Simulation summary

formula	case	theory	remark	d_min(Zr–O) [Å]	longest Zr–O bond length [Å]	bond length d(Zr-H) [Å]	surface–adsorbate Zr–N bond length [Å]
bare monoclinic ZrO2(-111)	surface Zr atom (bonded to 6 O and H, and to N of the adsorbate; 1.3 Å below the adsorbate-free surface's top heavy atom) beside the adsorbed product of the step SiMe3(NMe2) → SiMe3* + NMe2*, coverage 0.75 per nm²	r2SCAN+rVV10	the product may have lower forms	2.08	2.27	2.34	2.28